- CH3CH2I* dissociation to CH2CH2I* + H* on O/Ru(0001) with 9.8 O atoms/nm², surface cell area 1.02 nm²: harmonic transition-state theory on rev-vdW-DF2 (remark: this method missed its lab check on clean surfaces' barriers; the barrier may be too high, as the path starts above the reactants' lowest state) log10 of the forward rate coefficient in s⁻¹ at 200 °C 0.3, log10 of the forward rate coefficient in s⁻¹ at 300 °C 2.3, log10 of the forward rate coefficient in s⁻¹ at 400 °C 3.7, log10 of the backward rate constant in site⁻¹ s⁻¹ at 300 °C and unit coverages 8.7